tetragonal potassium sodium niobium oxide K₂NaNbO₄ [I4̄, No. 82] | HSE06+BSE | binding energy of the first direct exciton: 1.712 eV | E_opt (first bright exciton): 4.166 eV | RI at 589 nm (incl. excitons): 1.722
HBr phase III [Cmc21], at 1.5 GPa | G0W0+BSE | binding energy of the first direct exciton: 0.804 eV | E_opt (first bright exciton): 6.249 eV | RI at 589 nm (incl. excitons): 1.855
orthorhombic ordered Hf₀.₂₅Ti₀.₇₅O₂ [C222, No. 21] | HSE06+BSE | binding energy of the first direct exciton: 0.502 eV | RI at 589 nm (incl. excitons): 2.427
monoclinic GeO₂ [Cc, No. 9] | HSE06+BSE | binding energy of the first direct exciton: 1.212 eV | RI at 589 nm (incl. excitons): 1.713 [experiment: GeO2 (amorphous): refractive index 1.607 (at 589 nm)]
CaF2 [Fm-3m], +2% uniaxial strain along [110] | HSE06+BSE | binding energy of the first direct exciton: 1.316 eV | E_opt (first bright exciton): 8.293 eV | RI at 589 nm (incl. excitons): 1.572 [experiment: unstrained CaF2 (Fm-3m): exciton binding energy 1 eV (single crystal, from exciton peak to conduction band bottom, spectra accuracy about 0.6 eV, X-ray emission/quantum yield spectra), refractive index 1.434 (average index)]
triclinic ordered BeBr₁.₅I₀.₂₅Cl₀.₂₅ [P1, No. 1] | HSE06+BSE | binding energy of the first direct exciton: 1.459 eV | RI at 589 nm (incl. excitons): 1.909
beta-BeO, (110)-plane biaxial strain: +3% | HSE06+BSE | binding energy of the first direct exciton: 0.641 eV | E_opt (first bright exciton): 7.938 eV | RI at 589 nm (incl. excitons): 1.749 [experiment: unstrained BeO (phase not stated): refractive index 1.73 (single crystal, median index); unstrained BeO (wurtzite, P63mc): exciton binding energy 175 meV, or 0.175 eV]
tetragonal LuSi₂TaO₈ [I4̄, No. 82], constrained to the LaSi₂TaO₈ lattice | HSE06+BSE (remark: doubtful) | binding energy of the first direct exciton: 0.912 eV | E_opt (first bright exciton): 4.097 eV | RI at 589 nm (incl. excitons): 2.166
tetragonal K₂RbH₂F [I4/mmm, No. 139], (001)-plane biaxial strain: +1.5% | HSE06+BSE | binding energy of the first direct exciton: 1.278 eV | E_opt (first bright exciton): 3.647 eV | RI at 589 nm (incl. excitons): 1.821
double perovskite NbScBa₂O₆ | HSE06+BSE | binding energy of the first direct exciton: 0.520 eV | RI at 589 nm (incl. excitons): 2.337
orthorhombic C₂N₂ [Pbca, No. 61] | HSE06+BSE | binding energy of the first direct exciton: 3.929 eV | E_opt (first bright exciton): 3.723 eV
LaSBr [P4/nmm] | HSE06+BSE (remark: doubtful) | binding energy of the first direct exciton: 0.602 eV | E_opt (first bright exciton): 3.291 eV | RI at 589 nm (incl. excitons): 2.433
trigonal potassium zirconium fluoride K₂ZrF₆ [P3̄1m, No. 162] | G0W0+BSE | binding energy of the first direct exciton: 4.072 eV | E_opt (first bright exciton): 7.615 eV | RI at 589 nm (incl. excitons): 1.415 [experiment: K2ZrF6 (monoclinic, C2/c): refractive index 1.455 (at 589 nm)]
zircon-type LuPO₄ [I4₁/amd, No. 141] | HSE06+BSE (remark: doubtful) | binding energy of the first direct exciton: 1.833 eV | E_opt (first bright exciton): 6.261 eV | RI at 589 nm (incl. excitons): 1.842 [experiment: refractive index 1.675 (at 589 nm, in the basal plane)]
TlCdBiCl6 [P312] | G0W0+BSE | binding energy of the first direct exciton: 0.825 eV | E_opt (first bright exciton): 4.387 eV | RI at 589 nm (incl. excitons): 2.047
orthorhombic BaGeF₄ [Amm2, No. 38] | HSE06+BSE | binding energy of the first direct exciton: 1.679 eV | E_opt (first bright exciton): 4.287 eV | RI at 589 nm (incl. excitons): 1.742
tetragonal ordered Sn₀.₅Ge₀.₅S₂ [I4̄, No. 82], (100)-plane biaxial strain: +1.5% | HSE06+BSE | binding energy of the first direct exciton: 0.376 eV | E_opt (first bright exciton): 2.967 eV | RI at 589 nm (incl. excitons): 2.583
cubic aluminum niobium oxide AlNbO₄ [F4̄3m, No. 216] | HSE06+BSE | binding energy of the first direct exciton: 2.928 eV | E_opt (first bright exciton): 4.158 eV | RI at 589 nm (incl. excitons): 1.611
ZrO2 [C2/m] | HSE06+BSE | binding energy of the first direct exciton: 0.969 eV | E_opt (first bright exciton): 5.278 eV | RI at 589 nm (incl. excitons): 2.085 [experiment: ZrO2 (cubic, Fm-3m): refractive index 2.17]
hexagonal BN, uniaxially strained by +3.6% along [11̄00] | G0W0+BSE | binding energy of the first direct exciton: 0.764 eV | E_opt (first bright exciton): 5.957 eV | RI at 589 nm (incl. excitons): 2.087 [experiment: unstrained BN (3-coordinated, P63/mmc): refractive index 1.952 (at 589 nm, mean over crystal directions); unstrained BN (hexagonal, P63/mmc): exciton binding energy 130 meV, or 0.13 eV]
monoclinic GaRb₃P₂O₈ [C2/m, No. 12] | HSE06+BSE | binding energy of the first direct exciton: 1.138 eV | RI at 589 nm (incl. excitons): 1.702
rhombohedral cadmium lead fluoride CdPbF₆ [R3̄, No. 148] | HSE06+BSE | binding energy of the first direct exciton: 1.371 eV | RI at 589 nm (incl. excitons): 1.716
Al2ZrO5 [Cmcm] | G0W0+BSE | binding energy of the first direct exciton: 1.121 eV | E_opt (first bright exciton): 6.240 eV | RI at 589 nm (incl. excitons): 1.896
cubic LiRbSO₄ [F4̄3m, No. 216], constrained to the CsLiSO₄ lattice | HSE06+BSE | binding energy of the first direct exciton: 1.439 eV | RI at 589 nm (incl. excitons): 1.541